Computed values

crystal; symmetry; functional; remark; result
cubic CsMnF3; Pm-3m; PBEsol0; not the ground state; calculated VBM–CBM gap 5.29 eV
NiCo2Te4; Fd-3m; PET-OMat-S (machine-learned potential); without LO-TO splitting; highest Γ-point phonon frequency 234 cm^-1